Relaxed structures from a DFT study of these cases:
- C on O's site with added H near the interface of amorphous HfO2 on amorphous InGaZnO4
- C on O's site near the interface of amorphous HfO2 on amorphous InGaZnO4

They can include metastable forms and reference structures, such as a clean host or a free molecule. Learned potentials proposed many of the starting structures, and made any amorphous part.

A periodic cell (CGa20HHf40In20O159Zn20, charge -1), relaxed in r2SCAN:
261
Lattice="11 0 0 0 11 0 0 0 26.3517" pbc="T T T"
O 7.876 1.085 0.04
O 6.047 8.399 0.102
In 1.716 9.317 0.235
O 5.188 0.074 0.432
O 4.361 5.715 0.415
Ga 0.817 4.369 0.67
O 3.436 8.277 0.651
O 10.308 5.583 0.798
In 9.545 2.146 0.912
Zn 5.249 2.017 0.976
O 0.192 7.946 1.109
O 7.607 9.818 1.518
Zn 6.934 7.476 1.593
O 7.142 5.416 1.69
In 4.849 9.58 1.821
In 9.675 9.563 1.848
O 0.728 10.294 1.817
In 1.847 1.047 1.904
O 0.713 2.854 1.928
O 1.802 5.414 1.917
Zn 7.286 0.623 2.116
O 3.627 2.166 2.111
Ga 8.973 5.516 2.168
In 3.627 6.62 2.188
O 8.743 7.452 2.271
O 6.59 2.408 2.36
Ga 0.646 6.81 2.498
O 9.269 0.834 2.649
O 9.188 3.666 2.579
Zn 2.911 3.797 2.761
O 5.338 7.76 2.795
O 3.198 10.479 2.785
Zn 6.205 4.186 2.952
O 1.988 7.865 3.116
O 4.476 4.882 3.383
O 5.826 10.86 3.395
O 10.422 5.935 3.595
Ga 1.631 9.659 3.583
Zn 4.237 0.993 3.657
In 0.05 3.837 3.755
Zn 8.22 2.48 3.947
O 10.312 9.244 3.873
O 1.198 0.609 4.068
O 1.956 4.01 4.448
In 9.079 7.603 4.507
In 10.173 0.325 4.616
O 7.589 6.013 4.573
In 5.741 7.222 4.798
O 3.624 6.829 4.922
Ga 6.807 10.397 4.851
O 6.744 3.291 5.002
O 7.263 8.67 4.967
O 10.035 2.687 5.12
O 8.127 0.685 5.236
O 3.776 1.825 5.307
In 3.614 4.787 5.404
O 2.128 9.505 5.416
Ga 7.192 4.811 5.912
In 2.035 0.692 6.118
Zn 5.425 2.146 6.08
Ga 2.963 8.034 6.112
O 5.518 5.53 6.31
O 5.959 0.037 6.369
O 9.796 7.532 6.49
O 10.735 10.566 6.458
O 4.764 8.36 6.729
Zn 0.309 8.775 6.822
Ga 10.651 3.04 6.899
Ga 7.74 0.982 7.112
O 10.946 4.841 7.343
H 2.535 3.535 7.367
O 3.029 4.391 7.4
O 1.776 7.434 7.371
O 8.161 4.972 7.468
Ga 4.897 10.038 7.495
C 1.053 1.925 7.577
Ga 9.638 6.114 7.59
O 6.395 2.22 7.727
O 9.071 2.258 7.691
O 3.18 10.592 7.711
Zn 5.46 6.811 7.779
Zn 1.597 5.627 8.095
O 8.457 10.704 8.241
In 10.482 0.523 8.406
O 7.098 7.264 8.714
In 7.772 3.445 8.93
O 0.583 9.531 8.867
O 5.737 10.338 9.085
Zn 1.924 2.18 9.229
Ga 2.374 9.959 9.245
O 4.442 6.249 9.313
O 10.217 6.686 9.341
In 7.575 9.169 9.255
Zn 5.505 1.338 9.415
O 3.929 2.614 9.553
Ga 4.19 4.429 9.807
O 3.644 8.815 9.976
O 2.267 5.377 10.102
Ga 10.877 8.344 10.082
O 6.135 4.459 10.195
O 7.151 1.948 10.293
O 2.221 0.332 10.422
O 10.049 0.994 10.484
O 9.043 3.955 10.552
In 6.34 6.596 10.6
Ga 3.098 7.105 10.552
O 9.256 9.031 10.644
Ga 9.645 5.67 10.786
O 1.439 2.654 11.076
O 1.363 7.88 11.095
O 6.501 8.744 11.127
Ga 4.911 9.79 11.071
O 5.123 0.612 11.322
In 8.247 0.566 11.324
Zn 0.616 0.568 11.538
In 3.426 1.735 11.579
Ga 1.698 4.366 11.65
O 8.205 6.405 11.653
Zn 6.745 3.285 11.754
O 3.668 4.013 11.829
O 10.989 5.135 11.931
O 4.53 6.751 11.888
In 9.815 3.138 12.376
In 8.591 8.424 12.586
O 0.279 9.94 12.593
O 4.213 9.388 12.768
O 7.918 2.12 12.893
Ga 4.483 5.239 12.907
Ga 1.061 8.319 12.976
O 8.086 10.481 13.056
O 10.837 1.582 13.241
O 6.183 4.505 13.196
O 2.793 1.051 13.424
O 10.407 7.445 13.369
O 2.022 6.694 13.452
Zn 5.527 8.248 13.465
O 1.404 3.959 13.572
Zn 7.792 5.751 13.695
O 7.211 7.583 13.851
O 9.434 4.531 13.97
Zn 10.298 10.739 13.969
Hf 0.24 5.685 14.113
Zn 3.323 10.294 14.177
Hf 1.484 2.145 14.448
Hf 7.455 0.946 14.637
O 4.223 5.467 14.718
O 1.855 8.853 14.749
O 5.689 2.248 15.086
Hf 2.983 7.124 15.272
O 4.714 8.184 15.305
Hf 5.679 4.221 15.403
O 9.017 10.884 15.411
O 0.725 0.327 15.534
O 7.363 5.179 15.646
O 8.477 2.348 15.715
O 6.116 10.816 15.718
O 1.648 5.639 15.835
O 2.923 2.623 15.865
O 0.153 2.824 15.912
O 10.202 6.008 15.885
O 3.406 10.689 16.085
Hf 9.195 4.264 16.183
Hf 4.531 1.26 16.526
Hf 10.06 1.179 16.577
Hf 1.306 9.729 16.717
Hf 5.819 9.038 16.765
O 7.502 8.061 16.919
O 2.391 7.847 17.138
O 10.792 8.261 17.118
O 5.4 4.295 17.343
Hf 0.585 6.412 17.436
Hf 1.775 3.365 17.469
O 10.879 4.341 17.649
O 10.483 10.607 17.822
O 8.302 4.629 17.946
O 5.074 7.403 17.904
O 5.851 1.472 18.035
Hf 9.03 8.766 18.127
Hf 6.733 6.112 18.153
O 9.336 1.991 18.288
O 3.471 2.289 18.275
O 2.249 10.266 18.348
O 5.106 9.919 18.526
O 1.025 1.965 18.61
O 2.105 5.158 18.55
O 7.956 10.414 18.558
Hf 3.535 8.506 19.01
Hf 5.215 3.222 19.154
O 8.105 7.199 19.191
Hf 9.812 3.794 19.295
O 10.576 6.142 19.305
Hf 9.657 0.431 19.634
Hf 6.303 0.252 19.747
Hf 2.55 0.85 19.675
O 5.83 5.307 19.702
O 1.653 7.786 19.686
O 9.968 8.94 19.964
O 6.843 2.521 20.158
O 4.557 1.279 20.37
Hf 1.372 5.78 20.366
O 8.615 4.797 20.518
O 0.503 0.178 20.596
O 4.252 7.603 20.649
O 2.99 9.937 20.608
O 9.682 2.216 20.749
O 0.415 4.042 20.701
O 4.151 3.837 20.779
O 8.098 0.181 20.92
Hf 9.246 6.705 20.904
Hf 0.778 9.135 21.035
O 2.256 2.007 21.368
O 5.973 9.929 21.436
Hf 4.66 5.728 21.585
Hf 7.533 3.558 21.735
O 0.148 7.032 21.741
Hf 0.366 2.254 21.87
O 7.897 7.84 21.853
O 2.535 5.942 21.976
Hf 4.171 9.233 22.25
Hf 4.114 2.342 22.313
O 6.499 5.213 22.276
Hf 7.888 9.79 22.394
O 2.067 8.699 22.593
O 10.063 9.557 22.558
O 4.013 0.235 22.828
O 8.938 5.639 22.835
O 6.15 2.44 22.859
O 5.073 7.39 23.074
O 8.719 2.892 23.237
O 4.134 4.299 23.196
O 0.59 0.823 23.435
Hf 1.516 6.973 23.445
O 0.403 3.414 23.502
Hf 7.232 6.737 23.552
O 8.505 0.126 23.999
O 7.221 8.783 24.105
O 3.247 2.134 24.283
Hf 9.665 4.438 24.339
Hf 10.383 10.423 24.371
O 6.107 0.332 24.546
O 3.96 9.274 24.489
Hf 7.307 2.01 24.563
O 0.078 6.031 24.579
O 2.938 6.349 24.687
Hf 4.107 0.25 24.859
O 5.875 5.849 24.871
O 0.599 8.636 24.874
Hf 1.182 2.063 24.991
Hf 3.969 4.355 25.163
O 8.467 6.389 25.221
Hf 4.572 7.426 25.307
O 8.179 3.659 25.554
O 5.538 3.076 25.713
Hf 10.132 7.288 25.848
Hf 7.24 10.048 25.789
O 10.784 0.799 25.908
O 10.698 3.324 25.888
O 9.279 9.266 25.894
O 2.215 3.714 25.977
O 2.363 0.388 26.081
Zn 6.775 4.813 26.255

A periodic cell (CGa20HHf40In20O159Zn20, charge -1), relaxed in r2SCAN:
261
Lattice="11 0 0 0 11 0 0 0 26.3517" pbc="T T T"
O 7.87 1.041 -0.001
O 6.085 8.402 0.085
In 1.742 9.358 0.221
O 5.176 0.09 0.447
O 4.384 5.764 0.425
Ga 0.903 4.389 0.716
O 3.464 8.329 0.688
O 10.408 5.654 0.848
In 9.422 2.24 0.859
Zn 5.275 2.036 1.013
O 0.232 8.025 1.091
O 7.622 9.834 1.535
Zn 7.002 7.558 1.61
O 7.206 5.472 1.716
In 9.716 9.649 1.824
O 0.783 10.352 1.823
O 1.871 5.474 1.937
In 4.816 9.657 1.887
In 1.949 1.067 1.993
O 0.977 2.956 2.047
Zn 7.295 0.636 2.127
O 6.783 2.495 2.178
Ga 9.032 5.569 2.201
In 3.675 6.658 2.231
O 8.832 7.517 2.245
O 3.757 2.145 2.283
Ga 0.674 6.844 2.45
O 9.339 3.716 2.546
O 9.296 0.88 2.612
Zn 2.934 3.803 2.813
O 5.392 7.831 2.787
Zn 6.268 4.196 2.974
O 3.215 10.501 2.97
O 1.987 7.898 3.135
O 4.517 4.902 3.356
O 5.843 10.96 3.416
O 10.485 5.991 3.615
Ga 1.567 9.662 3.609
In 0.154 3.918 3.802
Zn 4.29 1.051 3.911
Zn 8.284 2.552 3.873
O 10.372 9.338 3.881
O 1.172 0.616 4.117
In 9.169 7.685 4.498
In 10.14 0.407 4.616
O 2.053 4.07 4.572
O 7.717 6.142 4.555
O 6.872 3.463 4.803
In 5.849 7.311 4.773
O 3.713 6.894 4.857
O 7.349 8.765 4.933
Ga 6.82 10.472 4.864
O 10.07 2.734 5.097
O 8.124 0.768 5.226
In 3.761 4.875 5.408
O 1.973 9.418 5.5
O 3.73 1.689 5.601
Ga 7.307 4.868 5.829
In 1.941 0.607 6.144
Ga 2.99 8.004 6.097
O 5.66 5.653 6.247
O 6.003 10.998 6.425
O 9.887 7.577 6.493
O 10.755 10.681 6.513
O 4.766 8.42 6.698
Zn 0.378 8.806 6.8
Ga 10.542 3.059 6.886
Ga 7.529 1.06 7.053
Zn 4.426 2.49 7.153
O 0.025 4.829 7.3
H 1.797 2.891 7.361
O 8.275 4.958 7.408
O 1.875 7.326 7.378
C 1.083 2.058 7.508
O 3.472 4.347 7.48
Ga 4.873 10.075 7.504
Ga 9.732 6.129 7.563
O 9.014 2.235 7.687
O 6.273 2.33 7.745
Zn 5.515 6.897 7.73
O 3.142 10.603 7.739
Zn 1.764 5.473 7.948
O 8.311 10.76 8.203
In 10.305 0.49 8.393
O 7.139 7.268 8.703
O 0.577 9.519 8.827
In 7.719 3.489 8.906
O 5.67 10.337 9.134
O 4.468 6.362 9.247
In 7.542 9.184 9.248
Zn 1.759 2.018 9.311
O 10.214 6.663 9.329
Ga 2.361 9.925 9.267
O 3.891 2.557 9.425
Ga 4.153 4.463 9.362
Zn 5.523 1.304 9.518
O 2.367 5.28 10.046
Ga 10.871 8.313 10.045
O 3.618 8.819 10.025
O 6.048 4.442 10.07
O 7.176 1.946 10.29
O 2.19 0.322 10.421
O 10.097 0.936 10.424
Ga 3.11 7.065 10.508
O 8.999 3.938 10.562
In 6.304 6.574 10.563
O 9.256 9.031 10.598
Ga 9.63 5.651 10.769
O 1.374 2.627 11.094
O 1.353 7.827 11.059
O 6.493 8.727 11.122
Ga 4.905 9.781 11.095
In 8.297 0.591 11.335
O 5.093 0.619 11.384
Zn 0.615 0.522 11.598
In 3.404 1.755 11.6
Ga 1.716 4.337 11.642
O 8.177 6.387 11.616
Zn 6.748 3.293 11.717
O 0.003 5.125 11.886
O 4.506 6.689 11.858
O 3.562 3.879 12.017
In 9.84 3.161 12.406
In 8.569 8.402 12.533
O 0.242 9.884 12.59
O 4.222 9.359 12.787
O 7.921 2.117 12.887
Ga 4.468 5.179 12.876
Ga 1.043 8.267 12.952
O 8.104 10.467 13.032
O 10.77 1.522 13.227
O 6.189 4.49 13.153
O 10.381 7.407 13.335
O 2.683 0.977 13.385
O 2.009 6.652 13.438
Zn 5.527 8.221 13.489
O 1.263 3.897 13.589
Zn 7.779 5.742 13.688
O 7.219 7.575 13.842
O 9.41 4.538 13.967
Zn 10.24 10.677 13.97
Hf 0.229 5.666 14.116
Zn 3.292 10.266 14.169
Hf 1.431 2.09 14.462
Hf 7.424 0.946 14.628
O 4.241 5.469 14.699
O 1.841 8.817 14.733
O 5.657 2.238 15.075
Hf 2.979 7.103 15.262
O 4.709 8.169 15.323
Hf 5.674 4.215 15.399
O 8.959 10.857 15.416
O 0.67 0.289 15.524
O 7.359 5.165 15.643
O 8.433 2.333 15.72
O 6.083 10.805 15.709
O 1.648 5.622 15.832
O 2.88 2.586 15.851
O 0.098 2.783 15.925
O 10.2 5.987 15.891
O 3.361 10.684 16.073
Hf 9.189 4.244 16.192
Hf 4.514 1.24 16.523
Hf 10.009 1.143 16.579
Hf 1.306 9.712 16.715
Hf 5.825 9.024 16.773
O 7.506 8.039 16.924
O 2.393 7.831 17.132
O 10.792 8.244 17.121
O 5.388 4.284 17.335
Hf 0.589 6.396 17.44
Hf 1.763 3.346 17.472
O 10.879 4.327 17.651
O 10.477 10.591 17.827
O 5.082 7.397 17.918
O 5.844 1.466 18.026
O 8.304 4.614 17.953
Hf 9.032 8.753 18.134
Hf 6.742 6.103 18.158
O 9.332 1.979 18.3
O 3.465 2.276 18.264
O 2.24 10.256 18.35
O 5.097 9.918 18.515
O 1.02 1.967 18.638
O 2.105 5.139 18.552
O 7.951 10.4 18.55
Hf 3.539 8.496 19.017
Hf 5.21 3.212 19.152
O 8.115 7.182 19.197
Hf 9.825 3.78 19.309
O 10.584 6.127 19.312
Hf 9.669 0.42 19.645
Hf 6.305 0.25 19.743
Hf 2.55 0.838 19.681
O 5.841 5.29 19.704
O 1.661 7.774 19.686
O 9.971 8.938 19.967
O 6.841 2.508 20.151
O 4.554 1.276 20.364
Hf 1.384 5.772 20.374
O 8.629 4.782 20.537
O 0.515 0.169 20.605
O 3.002 9.928 20.607
O 0.421 4.04 20.722
O 4.261 7.594 20.657
O 9.694 2.204 20.77
O 4.154 3.836 20.783
O 8.101 0.178 20.908
Hf 9.259 6.692 20.919
Hf 0.783 9.126 21.042
O 2.259 2.005 21.369
O 5.981 9.925 21.431
Hf 4.67 5.724 21.597
Hf 7.522 3.549 21.735
O 0.162 7.03 21.744
O 7.902 7.828 21.849
Hf 0.377 2.25 21.89
O 2.545 5.938 21.986
Hf 4.112 2.337 22.318
O 6.514 5.213 22.283
Hf 4.181 9.231 22.259
Hf 7.903 9.783 22.383
O 10.079 9.561 22.549
O 2.082 8.696 22.591
O 4.022 0.227 22.828
O 6.143 2.421 22.848
O 8.963 5.655 22.861
O 5.096 7.397 23.093
O 4.152 4.3 23.206
O 8.681 2.934 23.274
O 0.617 0.83 23.451
O 0.38 3.41 23.533
Hf 1.534 6.978 23.458
Hf 7.249 6.736 23.567
O 8.509 0.137 23.96
O 7.266 8.776 24.101
O 3.245 2.122 24.27
Hf 9.686 4.448 24.367
Hf 10.381 10.446 24.366
O 6.106 0.313 24.542
O 3.945 9.278 24.509
Hf 7.279 2.007 24.575
O 0.09 6.048 24.59
O 2.959 6.363 24.693
Hf 4.111 0.257 24.866
O 5.899 5.836 24.886
O 0.611 8.658 24.869
Hf 1.195 2.071 25.029
Hf 4.019 4.38 25.176
O 8.493 6.353 25.256
Hf 4.592 7.439 25.343
O 8.241 3.61 25.646
O 5.561 3.062 25.702
Hf 7.247 10.041 25.791
O 10.759 0.831 25.897
Hf 10.154 7.311 25.865
O 9.289 9.284 25.894
O 10.76 3.363 25.965
O 2.275 3.719 25.988
O 2.383 0.437 26.12
Zn 6.854 4.856 26.284

A periodic cell (CGa20HHf40In20O159Zn20, charge -1), relaxed in r2SCAN:
261
Lattice="11 0 0 0 11 0 0 0 26.3517" pbc="T T T"
O 7.859 1.084 0.045
O 6.044 8.418 0.108
In 1.716 9.335 0.236
O 5.173 0.098 0.444
O 4.365 5.729 0.428
Ga 0.849 4.378 0.702
O 3.431 8.285 0.661
O 10.348 5.621 0.844
In 9.51 2.196 0.894
Zn 5.245 2.041 0.981
O 0.197 7.982 1.114
O 7.615 9.826 1.524
Zn 6.953 7.511 1.599
O 7.154 5.447 1.695
In 4.837 9.591 1.818
O 0.728 10.322 1.824
In 1.856 1.073 1.908
In 9.682 9.596 1.856
O 0.747 2.886 1.97
O 1.823 5.417 1.963
Zn 7.279 0.635 2.107
O 3.638 2.19 2.136
Ga 8.981 5.549 2.201
In 3.632 6.621 2.21
O 6.607 2.439 2.35
O 8.766 7.488 2.278
Ga 0.651 6.821 2.485
O 9.258 0.883 2.65
O 9.212 3.7 2.581
O 5.342 7.774 2.791
O 3.194 10.491 2.798
Zn 2.939 3.796 2.873
Zn 6.2 4.215 2.948
O 1.984 7.881 3.123
O 4.492 4.907 3.448
O 5.839 10.869 3.393
O 10.441 5.97 3.618
Ga 1.615 9.672 3.58
Zn 4.251 0.993 3.657
In 0.079 3.881 3.775
Zn 8.216 2.506 3.903
O 10.313 9.31 3.907
O 1.197 0.636 4.07
O 1.972 4.05 4.544
O 7.647 6.026 4.529
In 9.102 7.637 4.514
In 10.176 0.389 4.621
In 5.756 7.226 4.778
O 3.632 6.847 4.949
Ga 6.814 10.406 4.855
O 6.768 3.317 4.995
O 7.271 8.679 4.971
O 10.023 2.727 5.117
O 8.143 0.689 5.247
O 3.79 1.813 5.307
O 2.084 9.511 5.426
In 3.634 4.821 5.53
Ga 7.251 4.843 5.882
In 2.045 0.69 6.096
Zn 5.442 2.183 6.053
Ga 2.971 8.06 6.125
O 5.61 5.611 6.297
O 5.965 0.074 6.363
O 9.833 7.596 6.494
O 10.838 10.718 6.513
O 4.765 8.439 6.708
Zn 0.335 8.847 6.819
Ga 10.613 3.091 6.882
Ga 7.719 0.985 7.114
O 10.984 4.88 7.321
H 1.916 2.931 7.391
O 8.255 4.953 7.42
O 1.778 7.489 7.391
C 1.173 2.109 7.473
Ga 4.888 10.101 7.503
O 3.258 4.581 7.564
Ga 9.679 6.165 7.589
O 9.127 2.22 7.728
O 6.415 2.259 7.705
Zn 5.511 6.919 7.746
O 3.159 10.631 7.721
Zn 1.664 5.634 8.019
O 8.451 10.672 8.182
In 10.435 0.525 8.433
O 7.16 7.277 8.693
In 7.765 3.482 8.915
O 0.576 9.588 8.876
O 5.734 10.399 9.089
Zn 1.863 2.095 9.297
Ga 4.109 4.503 9.284
O 4.482 6.408 9.287
O 10.224 6.711 9.339
In 7.556 9.19 9.269
Ga 2.377 9.978 9.269
Zn 5.462 1.402 9.442
O 3.872 2.651 9.588
O 6.069 4.46 10.037
O 3.636 8.866 10.019
O 2.362 5.365 10.124
Ga 10.877 8.368 10.083
O 7.157 1.959 10.263
O 2.205 0.38 10.416
O 10.088 0.966 10.45
O 9.021 3.97 10.564
In 6.307 6.575 10.558
Ga 3.125 7.116 10.554
O 9.251 9.052 10.632
Ga 9.63 5.692 10.777
O 1.33 2.681 11.086
O 1.365 7.891 11.083
O 6.481 8.75 11.114
Ga 4.911 9.832 11.099
In 8.275 0.625 11.331
O 5.099 0.658 11.346
Zn 0.632 0.586 11.603
In 3.42 1.813 11.623
O 8.169 6.415 11.623
Zn 6.729 3.323 11.692
Ga 1.7 4.38 11.663
O 10.99 5.186 11.91
O 4.526 6.737 11.9
O 3.494 3.904 12.161
In 9.849 3.194 12.408
In 8.543 8.428 12.553
O 0.258 9.937 12.593
O 4.215 9.405 12.784
O 7.903 2.153 12.874
Ga 4.457 5.216 12.898
Ga 1.034 8.312 12.969
O 8.08 10.5 13.03
O 10.746 1.549 13.249
O 6.177 4.511 13.157
O 2.667 1.009 13.386
O 10.366 7.463 13.356
O 1.995 6.685 13.455
Zn 5.492 8.218 13.464
O 1.184 3.919 13.618
Zn 7.76 5.765 13.692
O 7.191 7.594 13.85
O 9.382 4.57 13.977
Zn 10.213 10.703 13.952
Hf 0.205 5.707 14.124
Zn 3.28 10.298 14.168
Hf 1.409 2.114 14.468
Hf 7.406 0.972 14.614
O 4.244 5.509 14.728
O 1.832 8.848 14.748
O 5.639 2.257 15.065
Hf 2.969 7.126 15.272
O 4.69 8.207 15.314
Hf 5.665 4.234 15.397
O 8.939 10.875 15.408
O 0.655 0.311 15.535
O 8.415 2.355 15.713
O 7.339 5.198 15.668
O 6.072 10.833 15.713
O 1.63 5.649 15.839
O 2.861 2.611 15.859
O 0.081 2.793 15.947
O 10.179 6.013 15.905
O 3.349 10.711 16.077
Hf 9.176 4.262 16.19
Hf 4.501 1.265 16.519
Hf 9.986 1.154 16.574
Hf 1.292 9.735 16.714
Hf 5.812 9.046 16.761
O 7.495 8.067 16.92
O 2.383 7.853 17.142
O 10.781 8.265 17.126
O 5.371 4.283 17.334
Hf 0.576 6.416 17.442
Hf 1.744 3.359 17.479
O 10.866 4.349 17.654
O 10.456 10.607 17.833
O 5.069 7.41 17.905
O 5.829 1.475 18.031
O 8.29 4.623 17.957
Hf 6.727 6.114 18.142
Hf 9.019 8.768 18.133
O 9.314 1.994 18.297
O 3.45 2.286 18.269
O 2.227 10.273 18.354
O 5.087 9.926 18.52
O 2.093 5.153 18.556
O 7.94 10.417 18.563
O 1.006 1.989 18.664
Hf 3.526 8.508 19.007
Hf 5.197 3.223 19.148
O 8.096 7.193 19.19
Hf 9.806 3.797 19.303
O 10.569 6.141 19.316
Hf 9.646 0.439 19.643
Hf 6.289 0.258 19.744
Hf 2.537 0.853 19.681
O 5.823 5.302 19.693
O 1.646 7.785 19.688
O 9.955 8.929 19.976
O 6.827 2.517 20.154
O 4.541 1.283 20.371
Hf 1.367 5.78 20.372
O 8.614 4.799 20.536
O 0.488 0.178 20.609
O 4.246 7.604 20.65
O 2.98 9.937 20.611
O 0.406 4.049 20.72
O 9.667 2.222 20.763
O 4.142 3.842 20.782
O 8.086 0.187 20.923
Hf 9.241 6.714 20.908
Hf 0.772 9.134 21.037
O 2.248 2.008 21.38
O 5.963 9.935 21.438
Hf 4.658 5.732 21.584
Hf 7.517 3.554 21.729
O 0.145 7.039 21.749
Hf 0.359 2.257 21.872
O 7.883 7.847 21.852
O 2.533 5.947 21.983
Hf 4.105 2.347 22.316
O 6.498 5.218 22.278
Hf 4.164 9.238 22.251
Hf 7.88 9.796 22.396
O 2.061 8.704 22.598
O 10.051 9.566 22.567
O 4.006 0.238 22.832
O 6.139 2.437 22.86
O 8.943 5.667 22.854
O 5.071 7.398 23.081
O 4.135 4.306 23.203
O 8.691 2.921 23.255
O 0.588 0.833 23.445
O 0.385 3.418 23.511
Hf 1.514 6.979 23.451
Hf 7.232 6.743 23.556
O 8.496 0.137 24.004
O 7.228 8.784 24.113
O 3.243 2.139 24.287
Hf 9.666 4.449 24.348
Hf 10.378 10.437 24.373
O 3.949 9.28 24.5
O 6.1 0.332 24.551
Hf 7.288 2.019 24.574
O 0.077 6.044 24.591
O 2.939 6.356 24.694
Hf 4.101 0.257 24.862
O 5.877 5.855 24.879
O 0.596 8.65 24.88
Hf 1.178 2.081 24.999
Hf 3.98 4.367 25.17
O 8.468 6.377 25.248
Hf 4.569 7.435 25.316
O 8.209 3.639 25.604
O 5.552 3.083 25.708
Hf 7.245 10.055 25.791
O 10.766 0.831 25.911
O 10.721 3.361 25.912
Hf 10.134 7.3 25.862
O 9.279 9.277 25.898
O 2.232 3.72 25.988
O 2.355 0.404 26.091
Zn 6.814 4.843 26.255
